| compound | space group | system | method | result | experiment |
|---|---|---|---|---|---|
| ScMoO4 | P-1, No. 2 | - | r²SCAN | density 4.95 g/cm³; cohesive energy 6.31 eV/atom | - |
| Pm15YSe8O48 | P1 | - | r²SCAN | density 6.53 g/cm³; energy above competing phases 49 meV/atom | - |
| Zn24Ga23SbO24N24 | Cm | - | r²SCAN | density 5.89 g/cm³; energy above competing phases 90 meV/atom; cohesive energy 4.03 eV/atom | - |
| AuPb | P6_3/mmc, No. 194 | - | r²SCAN | density 13.12 g/cm³; energy above competing phases -25 meV/atom; states at Fermi level 0.34 per eV per atom | - |
| Na2Fe(SO4)F3 | P2_1/m, No. 11 | - | r²SCAN+U | density 3.12 g/cm³; energy above competing phases 3 meV/atom | - |
| sodium tetrathioarsenate (Na3AsS4) | I-43m, No. 217 | no spin | r²SCAN+rVV10 | density 2.65 g/cm³; cohesive energy 3.27 eV/atom | - |
| dithallium triselenide (Tl2Se3) | P6_1, No. 169 | - | r²SCAN | density 6.81 g/cm³; energy above competing phases 84 meV/atom; cohesive energy 2.57 eV/atom | - |
| CuHg2GaTe4 | I-4, No. 82 | - | r²SCAN | density 6.98 g/cm³; energy above competing phases 2 meV/atom; cohesive energy 2.36 eV/atom | - |
| tau-boride Co20Al3B6 | - | - | r²SCAN | density 7.83 g/cm³; energy above competing phases 34 meV/atom; cohesive energy 5.11 eV/atom; states at Fermi level 0.86 per eV per atom | - |
| barium gallate (BaGa2O4) | P2_1/c, No. 14 | - | r²SCAN | density 5.15 g/cm³; energy above competing phases -10 meV/atom; cohesive energy 5.18 eV/atom | - |
| Lu6In5TiO18 | Cm, No. 8 | - | r²SCANh | density 8.14 g/cm³; energy above competing phases 66 meV/atom | - |
| Sc3SbO6 | R-3 | - | r²SCAN | density 4.54 g/cm³; energy above competing phases 227 meV/atom; cohesive energy 6.18 eV/atom | - |
| Ag2ZnAl | Pmm2, No. 25 | - | r²SCAN | density 7.97 g/cm³; energy above competing phases 27 meV/atom; cohesive energy 2.72 eV/atom; states at Fermi level 0.26 per eV per atom | - |
| Zr3Al2 | P4_2/mnm, No. 136 | - | r²SCAN | density 5.31 g/cm³; energy above competing phases 37 meV/atom; cohesive energy 5.29 eV/atom; states at Fermi level 0.96 per eV per atom | density = 5.34 g/cm³ (X-ray density) |
| YCu9Ga2 | I4_1/amd, No. 141 | - | r²SCAN | density 8.15 g/cm³; energy above competing phases 35 meV/atom; cohesive energy 3.91 eV/atom; states at Fermi level 0.45 per eV per atom | - |
| PtSbTe | P213 | - | PBEsol | density 10.54 g/cm³; energy above competing phases 37 meV/atom; states at Fermi level 0.45 per eV per atom | - |
| Hf3Zr2Ge3 | Cmcm, No. 63 | - | r²SCAN | density 10.08 g/cm³; energy above competing phases 11 meV/atom; cohesive energy 6.09 eV/atom; states at Fermi level 0.43 per eV per atom | - |
| Li2La2Co15 | R-3m, No. 166 | - | r²SCAN | density 7.66 g/cm³; energy above competing phases 43 meV/atom; cohesive energy 4.28 eV/atom; states at Fermi level 0.77 per eV per atom | - |
| Sc2NiGe | P2_1/m, No. 11 | - | r²SCAN+rVV10 | density 5.21 g/cm³; energy above competing phases 38 meV/atom; cohesive energy 5.10 eV/atom; states at Fermi level 0.17 per eV per atom | - |
| Ca3BN3 | P4/mmm, No. 123 | - | r²SCAN | density 2.82 g/cm³; energy above competing phases -52 meV/atom; cohesive energy 5.10 eV/atom | - |
| Pr6ZnN4 | Cmcm | - | r²SCAN | density 7.00 g/cm³; energy above competing phases 31 meV/atom; states at Fermi level 0.42 per eV per atom | - |
| MnGa | P2_1, No. 4 | - | r²SCAN | density 6.95 g/cm³; energy above competing phases 103 meV/atom; cohesive energy 3.17 eV/atom; states at Fermi level 0.54 per eV per atom | - |
| Cu2NiTeO6 | I2_12_12_1, No. 24 | - | r²SCAN+U | density 6.24 g/cm³; energy above competing phases 15 meV/atom | - |
| Ag5Sn2 | C2/m | - | r²SCAN | density 9.24 g/cm³; cohesive energy 2.90 eV/atom; states at Fermi level 0.292 per eV per atom | - |
| CsCu3S2 | C2/m, No. 12 | - | r²SCAN | density 5.47 g/cm³; energy above competing phases 51 meV/atom; cohesive energy 3.61 eV/atom | - |
| orthorhombic palladium monosilicide | - | - | r²SCAN | density 7.56 g/cm³; energy above competing phases 2 meV/atom; cohesive energy 4.89 eV/atom; states at Fermi level 0.25 per eV per atom | density = 7.693 g/cm³ (MnP type, X-ray density) |
| Pt4BeZn3 | P4/mmm, No. 123 | - | r²SCAN | density 15.20 g/cm³; energy above competing phases 3 meV/atom; cohesive energy 4.53 eV/atom; states at Fermi level 0.20 per eV per atom | - |
| Ta3Al | Pm-3n, No. 223 | - | r²SCAN | density 13.61 g/cm³; energy above competing phases 76 meV/atom; cohesive energy 7.02 eV/atom; states at Fermi level 1.35 per eV per atom | - |
| LaScCu2Si2 | P-3m1, No. 164 | - | r²SCAN | density 5.53 g/cm³; energy above competing phases -10 meV/atom; cohesive energy 4.87 eV/atom; states at Fermi level 0.34 per eV per atom | - |
| copper gallium ditelluride (CuGaTe2) | P-4m2, No. 115 | - | r²SCAN | density 5.90 g/cm³; energy above competing phases 8 meV/atom; cohesive energy 3.16 eV/atom | CuGaTe2 (I-42d): cohesive energy = 3.239 eV per atom (heat of atomization); CuGaTe2 (chalcopyrite, I-42d): density = 5.99 g/cm³ |
| Ir3Zn8 | C2/m, No. 12 | - | r²SCAN | density 12.20 g/cm³; energy above competing phases 50 meV/atom; cohesive energy 3.25 eV/atom; states at Fermi level 0.24 per eV per atom | - |
| LaRuAl4Ge2 | P4/mmm | - | r²SCAN+rVV10 | density 5.48 g/cm³; energy above competing phases 31 meV/atom; cohesive energy 4.85 eV/atom; states at Fermi level 0.28 per eV per atom | - |